DFT results

According to MACE-MPA-0 (machine-learned potential), Zn2PtO4 (Cmmm, #65) has a shear modulus (Hill average) of 36.06 GPa, a Young's modulus (Hill average) of 97.88 GPa, a Poisson's ratio (Hill average) of 0.357, a longitudinal speed of sound in a polycrystal of 4.574 km/s, a transverse speed of sound in a polycrystal of 2.157 km/s and an elastic Debye temperature of 316.3 K.
According to vdW-DF3-opt2, TlSbF4 (C2) (remark: doubtful: it relaxed to a cell whose proportions differ from the given one's by over 8%) has a calculated smallest direct gap of 4.043 eV.
At the SCAN+rVV10 level, Sc2Se3 (P2_1/m, #11) shows a volume of 24.3 Å³ per atom.
According to r²SCAN, Al2B5N6P (R3m) (+3% biaxial strain in the (0001) plane, other dimensions held) has a calculated band gap of 0.38 eV.
According to GGA-PBEsol, SbInSe2 (R-3m) has a shear modulus (Hill average) of 22.39 GPa, a Young's modulus (Hill average) of 57.81 GPa, an elastic constant C11 of 81.11 GPa, an elastic constant C12 of 27.05 GPa, an elastic constant C13 of 38.15 GPa and an elastic constant C33 of 51.82 GPa.
According to BEEF-vdW, Ag4Zn (Immm, #71) has a lowest optical phonon at the zone centre (negative if imaginary) of 38.69 cm⁻¹.
At the BEEF-vdW level, Ni2AuPb (Fm-3m, #225) (remark: without LO-TO splitting) shows a highest zone-center phonon frequency of 156 cm⁻¹.
According to HSE, Ca2InGaN2 (P4mm) (at 6 GPa) has a lowest optical phonon at the zone centre (negative if imaginary) of 115.6 cm⁻¹.